Computed values

KScS2 (R-3m) | GGA-PBEsol | lowest optical phonon at the zone centre (negative if imaginary): 117.6 cm⁻¹ | mean electronic relative permittivity: 5.836 | long-wavelength refractive index (mean over directions): 2.416 | birefringence (extraordinary less ordinary index): -0.435
B20 RuGe (P213), -1% uniaxial strain along [111] | PET-OMat-S (machine-learned potential) | lowest optical phonon at the zone centre (negative if imaginary): 106.9 cm⁻¹
Mg2ScTaO6 (R3), +1.5% biaxial strain in the (0001) plane | GGA-PBEsol | lowest optical phonon at the zone centre (negative if imaginary): 187.7 cm⁻¹ | mean electronic relative permittivity: 4.378 | long-wavelength refractive index (mean over directions): 2.092 | birefringence (extraordinary less ordinary index): -0.049
SiGe9 (Cm) | GGA-PBEsol | lowest optical phonon at the zone centre (negative if imaginary): 68.73 cm⁻¹
CrAu5 (P2/m) | GGA-PBEsol (remark: not the ground state; doubtful: it relaxed to a cell whose proportions differ from the given one's by over 8%) | lowest optical phonon at the zone centre (negative if imaginary): 67.50 cm⁻¹
SrIn5 (P6/mmm), +3.38% shear strain between [11-20] and [0001] | PET-MAD-S 1.6 (machine-learned potential) | lowest optical phonon at the zone centre (negative if imaginary): 45.96 cm⁻¹
GeSe (P3m1) | rVV10 | lowest optical phonon at the zone centre (negative if imaginary): 161.6 cm⁻¹
rhombohedral ScCuO2, +1.5% biaxial strain in the (11-20) plane, other dimensions held | MACE-MPA-0 (machine-learned potential) | lowest optical phonon at the zone centre (negative if imaginary): 119.9 cm⁻¹
Sr2CuO3 (Immm) | HSE | lowest optical phonon at the zone centre (negative if imaginary): 117.0 cm⁻¹
VNi5 (C2/m), +0.5% uniaxial strain along [001] | MEAM (force field) | lowest optical phonon at the zone centre (negative if imaginary): 160.4 cm⁻¹
RbBe2F5 (C2) | r²SCAN | lowest optical phonon at the zone centre (negative if imaginary): 56.77 cm⁻¹ | mean electronic relative permittivity: 1.841 | long-wavelength refractive index (mean over directions): 1.357; vs measured: RbBe2F5 (phase not stated): refractive index 1.332 (mean index)
ordered CdS0.8Se0.2 (I-4) | r²SCAN | lowest optical phonon at the zone centre (negative if imaginary): 53.90 cm⁻¹ | mean lattice thermal conductivity at 300 K: 9.627 W/(m K) | lattice thermal conductivity across the c axis at 300 K: 10.12 W/(m K) | lattice thermal conductivity along the c axis at 300 K: 8.644 W/(m K) | mean lattice thermal conductivity at 300 K with a single isotope of each element: 9.904 W/(m K)